* Zn substituting for Al at the (112)[1$\bar{1}$0] symmetric tilt grain boundary in θ-CuAl$_{2}$, 1.21 solute atoms per nm²: DFT-PBEsol (remark: not checked against measurements; may include another fault beside the boundary; a lower structure may exist) segregation energy at the most favorable site relative to the corresponding bulk CuAl$_{2}$ site, negative if segregating -0.32 eV
* hydroxylated α-Al$_{2}$O$_{3}$(0001) slab carrying 15.3 bridging OH groups per square nanometer of surface, Al atom (in C4H10AlO; bonded to O and C, and to 2 O of the surface) of the adsorbed product of the step O-AlEt2* + H2O2 → O-AlEt(OEt)* + H2O (earlier: AlEt3 monomer binds at O-H and loses Et as C2H6), coverage 0.73 per nm²: HSE06 ΔSCF on r2SCAN+rVV10 geometries (remark: its lab check passed, but had no case like this; the product may have lower forms) Al 2p3/2 chemical shift referenced to the substrate's own Al 2p3/2 line -0.08 eV
* amorphous In-Ga-Zn oxide (In:Ga:Zn = 3:1:2), O atom (bonded to 3 In and 1 Zn; 2.90 Å from the defect) at an O vacancy with one H 4.0 Å away (charge -1; as H on metal; the missing O was bonded to 2 In and 2 Zn; the metals nearest to the vacant site are In at 1.3 Å, In at 1.7 Å, In at 2.8 Å, Zn at 3.8 Å and Ga at 3.8 Å): LAK on r2SCAN geometries (remark: such values missed their lab check; a learned potential made the glass; metals trap two of the electrons, and in HSE06 such forms are almost never as stable as charge +1; the sign means little, as η is near 1) C_Q (e²qQ/h) of ¹⁷O 3.10 MHz
* the reaction Ru(acac)* → Ru(CH3C(O)CHC(CH2)O)* + H* on Ru(10-11), acac: acetylacetonate: optB88-vdW//rev-vdW-DF2 (remark: the same calculation in rev-vdW-DF2 missed its lab check; close to its periodic image, so may depend on the cell's size) transition-state energy relative to the adsorbed reactant 0.34 eV
* an O vacancy with added H near the interface of SiO2 on relaxed Si0.25Ge0.75(001), 0.0 Å into the amorphous SiO2 from interface 1: DFT (r2SCAN) (remark: one site in one model; not checked against measurements) H binding energy at fixed charge state q = 0 (free-atom reference, positive = bound) 1.17 eV, H binding energy at fixed charge state q = -1 (free-atom reference, positive = bound) 4.33 eV, energy released on binding a free H atom when E$_{F}$ lies at the top of the Si$_{0.25}$Ge$_{0.75}$ valence band 1.49 eV, energy cost of removing the bound H as a free atom with E$_{F}$ at mid-gap of Si$_{0.25}$Ge$_{0.75}$ 1.53 eV, binding energy with respect to free atomic hydrogen for a Fermi level at the Si$_{0.25}$Ge$_{0.75}$ conduction-band edge (positive means favourable) 1.77 eV
* gallium arsenide (GaAs), B–vacancy defect pair (B$_{Ga}$–V$_{As}$), net spin 1 μB at charge 0 and 0 μB at charge -1, in a metastable form at charge 0: hybrid DFT (HSE06) (remark: the same atoms are lower as another defect; a lower electronic state was found; the pair isn't bound at some charges; one vibration describes it poorly; such barriers missed their lab check, and real ones can be far lower) classical electron capture barrier at charge 0 from the configuration coordinate diagram 0.01 eV, electron capture barrier from Marcus theory (initial charge state 0) 0.00 eV, classical barrier for hole capture at charge state -1 (configuration-coordinate diagram) 1.16 eV, Marcus activation energy for hole capture by the defect in charge state -1 0.14 eV
* fourth intermediate in the aqueous oxidation of the Cd-Te bond of Cd(OH)(H2O)2-TeH (a cluster model of CdTe) by H2O2, 3 further explicit waters, etchant at 1 mol/L, multistep oxidation; at this point: with the bond whole and a new group other than water on the metal after the oxidant has split: ωB97M-V/SMD//B3LYP-D4 Cd(central)–Te(leaving) Wiberg index 0.26, net atomic charge of the cadmium centre from intrinsic atomic orbitals 1.48 e, IAO charge q(Te) of the leaving atom 0.62 e
* pristine monoclinic HfO$_{2}$($\bar{1}$11), Cl atom (bonded to Si; one of 3 alike) of intact adsorbed Si2Cl6, coverage 0.76 per nm²: r2SCAN ΔSCF on r2SCAN+rVV10 geometries (remark: not checked against measurements; at best metastable, as a reacted form is lower) Cl 2p3/2 XPS chemical shift referenced to the Cl atom bonded to Si in the free Si$_{2}$Cl$_{6}$ molecule -1.69 eV, initial-state component of the Cl 2p3/2 binding energy shift with respect to Cl bound to Si in gaseous Si$_{2}$Cl$_{6}$ -0.68 eV, core-hole screening part of the Cl 2p3/2 CLS relative to Cl bonded to Si in an isolated Si$_{2}$Cl$_{6}$ molecule -1.01 eV
* hydroxylated rutile SnO2(110), with 4.7 terminal OH and 4.7 bridging OH per nm², Cl atom (in Cl3Ti; bonded to Ti; accepting 2 H bonds from O) of the adsorbed product of the step O-H* + TiCl4 → O-TiCl3* + HCl, coverage 0.78 per nm²: r2SCAN on r2SCAN+rVV10 geometries (remark: the product may have lower forms) ground-state Bader charge of Cl -0.63 e, atoms-in-molecules (AIM) charge on Cl with the core vacancy present and its charge counted 0.06 e, Bader electrons gained by the adsorbate upon core-hole creation (overestimates the charge transfer) 0.19
* uncovered, distorted (100) face of TaN in its cubic phase, surface Ta atom (bonded to 5 N, and to O of the adsorbate; 0.4 Å below the adsorbate-free surface's top heavy atom) beside intact adsorbed OH, coverage 0.65 per nm²: PBEsol ΔSCF on r2SCAN+rVV10 geometries (remark: its lab check passed, but had no case like this; the thin slab distorts; the surface is metastable, as it has a lower form; the slab is probably too thin, so it may be 0.4 eV off) Ta 4f7/2 chemical shift referenced to the substrate's own Ta 4f7/2 line 0.16 eV
* Si$_{3}$H$_{8}$* → SiH$_{3}$SiH$_{2}$SiH$_{2}$* + H* on CoSi(100) (Co/Si-terminated) with 3.2 nm⁻² of preadsorbed N,N'-dimethylacetamidinate, 1.56 nm² cell, Me-amd: N,N'-dimethylacetamidinate: RPBE//rev-vdW-DF2 (remark: the layer has a lower arrangement that the search missed; the clean surface's cell may differ in width; the clean surface's value is doubtful) coverage-induced shift of the transition-state energy from its clean-surface value, both relative to the gas phase 3.43 eV
* amorphous oxide of Ga and Zn in the atomic ratio 5:1, O atom (neighbours Ga at 1.84 Å (which has 4 O), Ga at 1.88 Å (5 O), Ga at 1.93 Å (5 O)), defect-free, quenched sample 8: HSE06 ΔSCF on r2SCAN geometries (remark: not checked against measurements; a learned potential made the glass) core-electron binding energy shift ΔCEBE of O 1s from the O mean in the defect-free film -0.21 eV
* aqueous conversion of [WF2(OH)3(H2O)]⁻ (octahedral, triplet) to [WF2(OH)3]⁻ (trigonal bipyramidal, triplet), balanced by liquid water: r2SCAN-D4/SMD//B3LYP-D4 with no outer waters (remark: not checked against measurements) ΔG⦵ at 25 °C -1.0 kJ mol⁻¹
* free-standing ZrO$_{2}$ slab (parent phase: polar orthorhombic Pca21, orientation: (001), cation layers: 3), polar axis c, with 1 × (F⁻ added on the positive face and O replaced by F on the negative face) per 27 Å² cell: HSE06 on r2SCAN+rVV10 geometries (remark: not checked against measurements; the bare film is only metastable) energy change relative to the clean slab per surface charge pair added, with HF uptake and H$_{2}$O release (negative if favourable) -3.781 eV, IP − IP_bare (each from the bulk valence band edge and averaged over both faces) 0.00 eV
* amorphous In-Ga-Zn oxide (In:Ga:Zn = 2:3:1), O atom (bonded to 3 In and 1 Zn; 2.97 Å from the defect) at an O vacancy (charge 0; the missing O was bonded to 1 In and 2 Ga; nearest metals Ga at 1.7 Å, Ga at 1.8 Å, In at 2.6 Å, In at 3.2 Å and Zn at 3.5 Å): HSE06 on r2SCAN geometries (remark: such values missed their lab check; a learned potential made the glass) C_Q (e²qQ/h) of ¹⁷O 2.41 MHz
* an extra Rh atom in amorphous TiO2, charge +3, Fermi level at mid-gap, mean over cells' lowest sites: DFT (r2SCAN) (remark: not checked against measurements; a learned potential made the glass) solution energy with bulk rhodium as the reference state -0.59 eV, formation energy with μ_Rh set to the energy of an isolated Rh atom -6.00 eV
* gas-phase dissociative ionization e⁻ + Mg(iPr)2 → Mg(iPr)⁺ + iPr + 2 e⁻: B2GP-PLYP-D3(BJ)//ωB97X-D3(BJ) (remark: not checked against measurements) E$_{th}$ (thermochemical, 0 K) 8.25 eV
* amorphous oxide of In and Zn in the atomic ratio 1:2, In atom (bonded to 5 O; to 6 O without the defect; 2.43 Å from the defect) at an O vacancy (charge +2; the missing O was bonded to 2 In and 2 Zn; nearest metals Zn at 2.1 Å, Zn at 2.3 Å, In at 2.4 Å, In at 2.4 Å and Zn at 2.8 Å): DFT (r2SCAN) (remark: not checked against measurements; a learned potential made the glass; includes a lasting rearrangement of the glass; without the cell's charged background, about 0.2 eV higher per unit of positive charge; with the core hole its sign may differ) In 1s binding energy shift in the initial-state approximation, relative to the In mean in the pristine film 0.09 eV, initial-state In 1s core-level shift (CLS) from the same atom's binding energy in the pristine structure 0.11 eV
* gas-phase reaction MoOCl4 + SiH3OSiOSiH3 → MoO(SiCl(OSiH3)2)Cl3, second reactant: a molecular model of a twofold Si, which is a silylene; surface modeled: silica: r2SCAN-D4//ωB97X-D3(BJ) (remark: not checked against measurements) 298 K reaction enthalpy -212.7 kJ mol⁻¹
* wurtzite Zn$_{0.67}$Mg$_{0.33}$O with Li on 4.17% of the cation sites and compensating vacancies on 2.08% of the O sites, stress-free, one quasi-random Zn30Mg16Li2O47 cell, lowest unconstrained path found for polarization reversal in 48 formula units: r2SCAN+rVV10 (remark: not checked against measurements; its saddle is one of uniform reversal) transition-state energy for polarization switching, relative to the initial polar state 36.9 meV per formula unit
* Al(C$_{2}$H$_{5}$)$_{3}$ on Al/Rh-terminated RhAl(110) in the presence of preadsorbed fluorine (9.9 × 10¹⁴ atoms/cm²), 1.01 nm² cell: rev-vdW-DF2 (remark: this method missed its lab check on clean surfaces; the surface itself rearranges; the layer rearranges into a lower form than its reference; it may split as it lands; the layer has a lower arrangement that the search missed; the search may have missed a lower arrangement of the layer; may include a further rebuilding of the surface) adsorption energy E$_{ads}$ (negative = bound) -2.24 eV
* Si(100)-(2×1)-H phase with all dimers doubly occupied as H–Si–Si–H, band of the symmetric Si-C stretch of CH3 bonded to Si (mixed with the bend of SiH bonded to three Si; one mode per cell) at the reacting site after the step Si-H* + SiMe3Cl → Si-SiMe3* + HCl, 1.2 nm² cell: DFT-PBEsol (remark: the product may have lower forms) ⟨d⟩ of the stretching bonds 1.877 Å
* shorted metal-ferroelectric-metal structure of Pca2_1 Hf$_{0.5}$Zr$_{0.5}$O$_{2}$(001) with Pt(111) as top and bottom electrodes, 8 cation planes thick, ordered alloy, fcc Pt strained to fit the film, abrupt single-domain model, polarization counted from cubic fluorite: LDA on r2SCAN+rVV10 geometries (remark: not checked against measurements; the electrode is strained by up to 5.7%; an electrode reconstructed) E$_{z}$ in the film (+z along the out-of-plane polarization) 2.2 MV/cm
* amorphous multicomponent oxide with In, Ga and Zn cations in a mole ratio of 1:2:1, Ga atom (bonded to 4 O; 2.70 Å from the defect) at interstitial H (charge -1; as H on metal; nearest metals Ga at 1.6 Å, Ga at 2.7 Å, Zn at 2.7 Å, Zn at 3.0 Å and Zn at 3.3 Å): DFT (r2SCAN) (remark: not checked against measurements; a learned potential made the glass; usually not the lowest form at this charge; without the cell's charged background, about 0.2 eV higher per unit of positive charge; with the core hole its sign may differ) Ga 1s binding energy shift in the initial-state approximation, relative to the Ga mean in the pristine film -0.23 eV, initial-state Ga 1s core-level shift (CLS) from the same atom's binding energy in the pristine structure -0.02 eV